Simulation summary

MeOBCl2 at a temperature of 150 °C by PBE-D3 → transition-structure energy on the oxide substrate 0.28 eV, reaction energy E_rxn on the oxide substrate -0.47 eV, log10 of the oxide selectivity -4.64, log₁₀(fraction of the slower surface coated) -3.35